First-principles data

1. baddeleyite-type HfO<sub>2</sub>, phosphorus-on-oxygen substitution (P<sub>O</sub>), on the O site with 4 Hf neighbours at a mean 2.20 Å, net spin 1 μB at charge +4 and 0 μB at charge +3: DD-r2SCAN (remark: it has rearranged away from the named sites; one charge is never the lowest (negative U); the host also self-traps holes; such barriers missed their lab check, and real ones can be far lower) classical hole trapping barrier from configuration-coordinate potential energy curves, defect charge +3 before capture 0.40 eV, hole capture barrier from Marcus theory (initial charge state +3) 0.36 eV
2. β-Si<sub>3</sub>N<sub>4</sub>, silicon-on-nitrogen antisite defect next to a missing nitrogen atom (Si<sub>N</sub>–V<sub>N</sub>), on the N site with 3 Si neighbours at a mean 1.73 Å and the N site with 3 Si neighbours at a mean 1.74 Å, net spin 1 μB at charge +1 and 0 μB at charge 0, in a metastable form at charge 0: HSE (remark: from an extrapolated curve; such barriers missed their lab check, and real ones can be far lower) classical hole trapping barrier from configuration-coordinate potential energy curves, defect charge 0 before capture 0.40 eV